Calculated properties

When a Fe atom occupying a C lattice site in 4H-silicon carbide (Wyckoff 2a site, 4-fold coordinated by Si, mean neighbour distance 1.89 Å) is calculated with DD-RSH-CAM, the dNN(Fe–Si) at q = 0 is 2.08 angstrom, the distance of the Fe atom from the lattice site, charge 0 is 1.03 angstrom, the dNN(Fe–C) at q = -1 is 2.01 angstrom and the distance of the Fe atom from the lattice site, charge -1 is 1.60 angstrom.

We ran harmonic transition-state theory on r²SCAN+rVV10//rev-vdW-DF2 on the decomposition of surface-bound CH3CH2OH to surface-bound CH3CH2O and hydrogen adatom on Cu(111) (remark: the same calculation in rev-vdW-DF2 missed its lab check on barriers) and found that its decadic logarithm of the forward rate coefficient in s⁻¹ at 200 °C is 3.4, its decadic logarithm of the forward rate coefficient in s⁻¹ at 300 °C is 5.0, its decadic logarithm of the forward rate coefficient in s⁻¹ at 400 °C is 6.2, its common logarithm of the rate constant of the back reaction in s⁻¹ per site, at 300 °C and unit coverages is 2.0 and its log10 of the reaction probability per gas-surface collision at 300 °C is -5.5.

We ran HSEsol on a Bi atom occupying a Zn lattice site in wurtzite zinc oxide (ground-state configuration in each charge state) (remark: not checked against measurements) and found that its lowest principal value of the defect elastic dipole, q = +2, Fermi energy at the valence-band maximum (expansion positive) is 13.6 eV, its middle principal elastic dipole moment at charge +2, Fermi level at VBM (sign convention: positive expands the crystal) is 17.8 eV and its highest elastic dipole principal value for the defect with charge +2, Fermi level at the top of the valence band (expansion positive) is 17.8 eV.

We ran PBE0-D3(BJ)//ωB97X-D3(BJ) on gaseous Hf(SMe)4 (name: tetrakis(methanethiolato)hafnium) (remark: not checked against measurements) and found that its vertical IP is 8.40 eV, its AIE is 8.00 eV, its VEA is 0.46 eV, its adiabatic electron affinity Eea is 1.04 eV and its anion VDE is 1.39 eV.

When the aqueous cleavage of the Si-Si bond of SiH-Si across the dimer of a nine-atom cage cut from Si(100) and capped with H (a cluster model of silicon) by HF2⁻ (3 further explicit waters, etchant at 1 mol/L, associative path) is calculated with LC-ωPBE-D3(BJ)/SMD//B3LYP-D4 (remark: this method missed its lab check; no saddle was found, so a constrained structure stands in for it), the ΔG(separated reactants → TS2) for Si–Si bond cleavage at 25 °C is 96.7 kJ mol⁻¹.

We ran r²SCAN+rVV10 on monoclinic (P21/c) Hf0.5Zr0.5O2 with Y on 12.5% and Ge on 6.25% of cation sites and compensating vacancies on 3.12% of O sites (fully relaxed Hf13Zr13Y4Ge2O62 supercell, one special quasi-random structure) (remark: not checked against measurements) and found that its short lattice constant of the pseudocubic cell is 5.160 angstrom, its intermediate pseudocubic lattice constant is 5.201 angstrom and its largest pseudocubic lattice parameter is 5.274 angstrom.

We ran HSE06-D3(BJ)//r²SCAN+rVV10 on the reaction La(CH3)3* → La vacancy + La(CH3)3(g) at a top La atom (originally bonded to 8 Cl) on LaCl3(10-10) surface (surface unit cell of 1.96 nm²) (remark: not checked against measurements) and found that its desorption energy of the etching product is 3.95 eV.

When YCd3 (Cmcm) (after r2SCAN structural relaxation, unit cell with c < a < b) is calculated with LAK + Boltzmann transport with a constant relaxation time (remark: the same calculation in r2SCAN missed its lab check on Hall coefficients for a constant mean free path; the mean Hall coefficient's sign depends on the scattering that is assumed), the ordinary RH (B ∥ a, B → 0, 295 K) is -1.26 ×10⁻¹⁰ m³/C, the ordinary Hall coefficient R0 at 295 K in a weak field parallel to b (negative for electron-like carriers) is -1.14 ×10⁻¹⁰ m³/C, the ordinary Hall resistivity per unit field ρH/B at 295 K for weak B along c (negative for electron-like conduction) is 0.639 ×10⁻¹⁰ m³/C and the directional mean of the ordinary Hall coefficient for ωcτ ≪ 1 at 295 K (RH < 0 for electrons) is -0.589 ×10⁻¹⁰ m³/C.